Within DFT-r2SCAN, SnGe2O4 (space group P42/mbc, no. 135) is found to have a distance to the next valence band of 0.00 eV.

Within r2SCAN+rVV10, Sc2IBr2 (space group C2/m, no. 12) is found to have a distance to the next valence band of 0.14 eV.

Within r2SCAN+rVV10, Cs3Tm11Te18 (space group C2/m, no. 12) is found to have a distance to the next valence band of 0.00 eV.

Within r2SCAN+rVV10, TlIn2AcBr6 (space group R3, no. 146) is found to have a distance to the next valence band of 0.20 eV.

Cu2Al2Se3S (space group C2) was studied in DFT-r2SCAN, where its distance to the next valence band equals 0.10 eV.

Within r2SCAN+rVV10, LiLuTeS (space group P3m1, no. 156) is found to have a distance to the next valence band of 0.00 eV.

CsK2Ag3Sb2 (space group R-3m, no. 166) was studied in r2SCAN+rVV10, where its distance to the next valence band equals 0.00 eV.

Cs4Zr3Se14 (space group C2/c) was studied in r2SCAN+rVV10, where its distance to the next valence band equals 0.00 eV.

Within DFT-r2SCAN, Sr2ZnSnS5 (space group Cmc21) is found to have a distance to the next valence band of 0.05 eV.

Within DFT-r2SCAN, PbHf(AsO4)2 (space group C2/m, no. 12) is found to have a distance to the next valence band of 0.17 eV.

Within r2SCAN+rVV10, NH4NaS (space group R-3m, no. 166) is found to have a distance to the next valence band of 0.00 eV.

Within r2SCAN+rVV10, C4H14Cl2N2Pd (space group P21/c, no. 14) is found to have a distance to the next valence band of 0.00 eV.

Sm2Si2O7 (space group P-1, no. 2) was studied in DFT-r2SCAN, where its distance to the next valence band equals 0.00 eV.

Ba3Rh(CN)3 (space group P63/m, no. 176) was studied in DFT-r2SCAN, where its distance to the next valence band equals 0.00 eV.

K2Hg3Ge2Se8 (space group Aea2, no. 41) was studied in r2SCAN+rVV10, where its distance to the next valence band equals 0.04 eV.

Sr4V2O9 (space group P-3c1, no. 165) was studied in DFT-r2SCAN, where its distance to the next valence band equals 0.00 eV.